Formula	Space group	System	experiment	Functional	Remark	Result
Ta8Nb2C5	P-1, no. 2	Hf atom occupying a Ta lattice site (site 1 of 4), 1 in 16	-	r²SCAN	-	density of states within about 0.4 eV of the Fermi energy 0.272 states/eV per atom
Sr2Ag2NiO2Se2	I4/mmm, no. 139	(100)-oriented surface, 7.9 Å film	-	r²SCAN	-	avg. NN distance rNN 2.357 Å; film thickness measured between the outermost atomic centers 6.628 Å; shortest interatomic distance d_min 1.868 Å
La2GaN3	C2/c, no. 15	(001)-oriented surface, 5.9 Å film	-	r²SCAN	-	CBM depth below vacuum 2.10 eV
Y2ScAlN4	I-4, no. 82	neutral vacancy on the Al sublattice, 40-atom cell, from the pure elements	-	r²SCAN	-	formation energy 9.23 eV
Au2Cu3	R-3m, no. 166	(0001)-oriented surface, 7.1 Å film	Cu0.6Au0.4 (alloy): mean surface energy 0.93 J/m² (1123 K)	HSE	doubtful: it includes the strain energy of another functional's geometry	E_surf 1.20 J/m^2
In6AlSb7	I-4m2, no. 119	Ga atom occupying an In lattice site (site 1 of 3), 1 in 12	-	r2SCAN+SOC	doubtful: it includes the strain energy of another functional's geometry	energy of substitution 0.10 eV
Ba8Pd3P	R-3m, no. 166	As atom occupying a P lattice site, 1 in 4	-	HSE	-	energy of substitution -0.14 eV
Ti4Ir2Co	R-3m, no. 166	(0001)-oriented surface, 13.8 Å film	-	r²SCAN	-	avg. NN distance rNN 2.562 Å; film thickness measured between the outermost atomic centers 12.03 Å; shortest interatomic distance d_min 2.503 Å
Ba2SrReO6	C2/m, no. 12	-	-	MACE-MPA-0 (machine-learned potential)	-	lowest zone-center optical phonon frequency (negative if imaginary) 44.71 cm⁻¹
Cu2CdO4	I41/a, no. 88	Al atom occupying a Cd lattice site, 1 in 4	-	HSE	-	computed largest energy gap near the Fermi level 1.555 eV; computed occupied-unoccupied gap 0.000 eV
double perovskite La2FeCoO6	R-3, no. 148	-	-	HSE	-	computed bandgap energy 3.08 eV
SnZrO3	R-3	sheet, 2 layers	-	r2SCAN+rVV10	-	CBM depth below vacuum 2.62 eV
A7 Sb	-	Au at a substitutional site, 6.25% Au	-	r2SCAN+SOC	-	density of states within about 0.4 eV of the Fermi energy 0.377 states/eV per atom
BaSrRhH5	Imm2, no. 44	-	-	HSE	-	calculated density 4.612 g cm⁻³; avg. NN distance rNN 1.957 Å; average distance d_avg from Sr to the 10 nearest atoms 2.772 Å; average distance d_avg from Ba to the 10 nearest atoms 2.794 Å
YAgSe2	P-3m1, no. 164	(11-20)-oriented surface, 4.0 Å film	-	optB88-vdW	-	CBM depth below vacuum 3.99 eV
YGeBi	Cmcm, no. 63	neutral vacancy on the Bi sublattice, 30-atom cell	-	r²SCAN	doubtful	density of states within about 0.4 eV of the Fermi energy 0.327 states/eV per atom